First-principles data

1. monoclinic Be2Pb5S5Se2 [Cm, no. 8]: HSE06 theoretical Eg (direct) 1.689 eV